At the r2SCAN+rVV10 level, amorphous As5Se63Te32 (remark: a learned potential made the glass) shows a mass density ρm of 4.886 g/cc, a Young's modulus E of 14.7 GPa, a CN_avg of 2.17, a bond length averaged over all bonds of 2.536 angstrom and an energy of formation of 0.0905 eV atom⁻¹. At the r2SCAN+rVV10 level, amorphous Si66Al34 oxynitride with 59% N (remark: a learned potential made the glass) shows a mass density ρm of 3.009 g/cc, a Young's modulus E of 196 GPa, a cation coordination number (mean) of 4.13, a bond length averaged over all bonds of 1.763 angstrom and an energy of formation of -1.87 eV atom⁻¹. According to r2SCAN+rVV10, amorphous Hf0.83Al0.17O1.915 (remark: a learned potential made the glass) has a mass density ρm of 8.753 g/cc, a Young's modulus E of 169 GPa, a cation coordination number (mean) of 6.17, a bond length averaged over all bonds of 2.068 angstrom and an energy of formation of -3.66 eV atom⁻¹. At the r²SCAN level, B21Mo18Ti11Zr50 glass (remark: a learned potential made the glass) shows a mass density ρm of 6.642 g/cc, a bond length averaged over all bonds of 2.910 angstrom and an energy of formation of -0.0880 eV atom⁻¹. According to r2SCAN+rVV10, amorphous Hf59Nb23Ta18 oxide (remark: a learned potential made the glass) has a mass density ρm of 7.906 g/cc, a Young's modulus E of 123 GPa, a cation coordination number (mean) of 6.23, a bond length averaged over all bonds of 2.064 angstrom and an energy of formation of -3.38 eV atom⁻¹. According to a learned potential, amorphous As27Sb18S55 has a ρ_mass of 3.560 g/cc, a number density of atoms of 35.86 atoms/nm³ and a ⟨CN⟩ of 2.47. According to r2SCAN+rVV10, amorphous La2O3/Al2O3-doped SiO2 (12.4 mol% La2O3 and 5.9 mol% Al2O3) (remark: a learned potential made the glass) has a mass density ρm of 3.390 g/cc, a Young's modulus E of 72.4 GPa, a cation coordination number (mean) of 4.60, a bond length averaged over all bonds of 1.916 angstrom and an energy of formation of -3.18 eV atom⁻¹. At the r2SCAN+rVV10 level, amorphous S39Sb33Se28 (remark: a learned potential made the glass) shows a mass density ρm of 4.394 g/cc, a Young's modulus E of 20.5 GPa, a bond length averaged over all bonds of 2.522 angstrom and an energy of formation of -0.133 eV atom⁻¹. At the r²SCAN level, B7Co23Fe65P5 glass (remark: a learned potential made the glass) shows a mass density ρm of 7.662 g/cc, a CN_avg of 12.4, a bond length averaged over all bonds of 2.532 angstrom and an energy of formation of 0.00411 eV atom⁻¹. According to a learned potential, amorphous As0.4Sb0.2Se0.4 has a ρ_mass of 4.791 g/cc, a number density of atoms of 33.58 atoms/nm³ and a ⟨CN⟩ of 2.678. At the r2SCAN+rVV10 level, amorphous Si0.8B0.12Al0.08O1.9 (remark: a learned potential made the glass) shows a mass density ρm of 2.283 g/cc, a Young's modulus E of 66.4 GPa, a cation coordination number (mean) of 3.90, a bond length averaged over all bonds of 1.606 angstrom and an energy of formation of -2.94 eV atom⁻¹. At the r2SCAN+rVV10 level, amorphous Ti0.87Pb0.13O1.87 (remark: a learned potential made the glass) shows a mass density ρm of 4.687 g/cc, a Young's modulus E of 102 GPa, a cation coordination number (mean) of 5.72, a bond length averaged over all bonds of 2.042 angstrom and an energy of formation of -3.13 eV atom⁻¹. At the r2SCAN+rVV10 level, amorphous Al0.36B0.31Mg0.17Zr0.16OxNy (N/(N+O) = 0.08) (remark: a learned potential made the glass) shows a mass density ρm of 3.303 g/cc, a Young's modulus E of 111 GPa, a cation coordination number (mean) of 4.40, a bond length averaged over all bonds of 1.839 angstrom and an energy of formation of -2.89 eV atom⁻¹. According to r2SCAN+rVV10, amorphous As18Te69Se13 (remark: a learned potential made the glass) has a mass density ρm of 5.440 g/cc, a Young's modulus E of 17.8 GPa, a CN_avg of 2.33, a bond length averaged over all bonds of 2.706 angstrom and an energy of formation of 0.0949 eV atom⁻¹. At the r²SCAN level, B6Co27Fe49Ta18 glass (remark: a learned potential made the glass) shows a mass density ρm of 10.28 g/cc, a CN_avg of 12.5, a bond length averaged over all bonds of 2.607 angstrom and an energy of formation of 0.0724 eV atom⁻¹. At the r2SCAN+rVV10 level, amorphous SiO2-B2O3-ZrO2 (29 mol% B2O3 and 6.5 mol% ZrO2, balance SiO2) (remark: a learned potential made the glass) shows a mass density ρm of 2.250 g/cc, a Young's modulus E of 47.8 GPa, a cation coordination number (mean) of 3.59, a bond length averaged over all bonds of 1.550 angstrom and an energy of formation of -2.82 eV atom⁻¹. According to r2SCAN+rVV10, amorphous S6Sb20Se44Te30 (remark: a learned potential made the glass) has a mass density ρm of 5.149 g/cc, a Young's modulus E of 17.7 GPa, a bond length averaged over all bonds of 2.643 angstrom and an energy of formation of -0.0348 eV atom⁻¹. At the r²SCAN level, Al18B21Cu50Ti11 glass (remark: a learned potential made the glass) shows a mass density ρm of 6.288 g/cc, a bond length averaged over all bonds of 2.515 angstrom and an energy of formation of -0.0997 eV atom⁻¹. At the r²SCAN level, Co83Zr17 glass (remark: a learned potential made the glass) shows a mass density ρm of 8.392 g/cc, a CN_avg of 12.4, a bond length averaged over all bonds of 2.623 angstrom and an energy of formation of -0.0193 eV atom⁻¹. According to r²SCAN, B17Ni50W33 glass (remark: a learned potential made the glass) has a mass density ρm of 13.20 g/cc, a CN_avg of 12.0, a bond length averaged over all bonds of 2.528 angstrom and an energy of formation of 0.0477 eV atom⁻¹. According to r2SCAN+rVV10, amorphous Si80B20 oxynitride with 29% N (remark: a learned potential made the glass) has a mass density ρm of 2.376 g/cc, a Young's modulus E of 95.0 GPa, a cation coordination number (mean) of 3.76, a bond length averaged over all bonds of 1.622 angstrom and an energy of formation of -2.25 eV atom⁻¹. At the r²SCAN level, B35Ir15Zr50 glass (remark: a learned potential made the glass) shows a mass density ρm of 8.213 g/cc, a CN_avg of 11.1, a bond length averaged over all bonds of 2.796 angstrom and an energy of formation of -0.524 eV atom⁻¹. According to r2SCAN+rVV10, amorphous Ta50Ti38Zr12 oxide (remark: a learned potential made the glass) has a mass density ρm of 6.283 g/cc, a Young's modulus E of 110 GPa, a cation coordination number (mean) of 5.81, a bond length averaged over all bonds of 1.979 angstrom and an energy of formation of -3.18 eV atom⁻¹. At the a learned potential level, amorphous Al0.38Si0.37Y0.25OxNy (N/(N+O) = 0.29) shows a ρ_mass of 3.539 g/cc, a number density of atoms of 80.32 atoms/nm³ and a mean coordination number (CN) of cations of 4.729.